Task: estimate the r²SCAN result for SnMgP2O7 (space group P-1, No. 2).
Answer: average volume of magnesium atoms by Bader partitioning 5.4 Å³, average volume of tin atoms by Bader partitioning 20.7 Å³, average volume of phosphorus atoms by Bader partitioning 2.8 Å³ and average volume of oxygen atoms by Bader partitioning 15.3 Å³